When BaLaNb2O3N3 (space group P1, No. 1) is calculated with r2SCAN with the gap of HSE06, with independent particles, the max. principal RI (λ = 633 nm) is 2.94.

When SrLaNb2O3N3 (space group Pm, No. 6) is calculated with r2SCAN with the gap of HSE06, with independent particles, the max. principal RI (λ = 633 nm) is 2.98.

We ran r2SCAN with the gap of HSE06, with independent particles on Bi4Au2O9 (space group P-421c, No. 114) and found that its max. principal RI (λ = 633 nm) is 2.68.

When ZnIn2SnO6 (space group R3, No. 146) is calculated with r2SCAN with the gap of HSE06, with independent particles, the max. principal RI (λ = 633 nm) is 2.05.

When ilmenite-type TiSnO3 is calculated with r2SCAN with the gap of HSE06, with independent particles, the max. principal RI (λ = 633 nm) is 2.39.

When rhombohedral mercury titanate (space group R3c, No. 161) is calculated with r2SCAN with the gap of HSE06, with independent particles, the max. principal RI (λ = 633 nm) is 2.67.

We ran r2SCAN with the gap of HSE06, with independent particles on ZnAl2Te4 (space group I-4) and found that its max. principal RI (λ = 633 nm) is 2.91.

When ZnAlSbTe (space group Pca21, No. 29) is calculated with r2SCAN with the gap of HSE06, with independent particles, the max. principal RI (λ = 633 nm) is 3.26.